Simulation summary

compound	symmetry	system	theory	remark	electron affinity [eV]	measured
B-Ta₂O₅(001) surface	-	thickness t = 8.1 Å	DFT-r2SCAN	-	5.25	Ta2O5 (phase not stated): electron affinity 3.2 eV
Ge1 O4 Si1(010) surface	Cmmm	thickness t = 6.1 Å	DFT-r2SCAN	-	4.98	-
δ-GaSe	-	freestanding sheet, 1L	DFT (LDA)	-	3.94	GaSe (phase not stated): electron affinity 3.35 eV
Cd1 O3 P1	-	freestanding sheet	DFT-PBEsol	-	6.03	-
Ga1 S1	R3̄m	freestanding sheet, 3 ML	PBE0+D3(BJ)-ATM	-	3.28	-
Bi2 Cd1 K2 Zn1(112̄0) surface	P6̄m2	thickness t = 4.8 Å	DFT-PBEsol	-	2.61	-
Ge1 Si5(112̄0) surface	P3m1	H-passivated thin film, t = 5.8 Å	DFT-PBEsol	-	3.39	-
Mg1 O4 Zn3(112̄0) surface	P3m1	thickness t = 6.6 Å	PBE+D3	-	4.23	-
BN	P-6m2	sheet, 1 layer	optB88-vdW	-	1.48	BN (cubic, F-43m): electron affinity -0.3 eV
chalcopyrite AgGaSe₂(110) surface	-	thickness t = 8.4 Å	HSE06@PBE	-	3.98	-
Ga1 In3 Se4	Pm	freestanding sheet, 1L	PBE+D3	doubtful	4.29	-
S3 Sb2	C2/m	freestanding sheet, 2 ML	PBE+D3(BJ)	-	4.81	-
As1 Nb2 P1(010) surface	Imm2	thickness t = 3.4 Å	DFT-PBE	-	4.78	-
MoSTe	-	Br substituting for Te in a sheet, 1 in 12	DFT-HSE06	doubtful	4.75	-
Al6 As3 P2 Sb1(010) surface	Cm	thickness t = 6.1 Å	DFT-PBE	-	4.45	-
Bi1 Sb1 Se3	R3m	freestanding sheet, 3 ML	DFT (LDA)	doubtful	5.34	-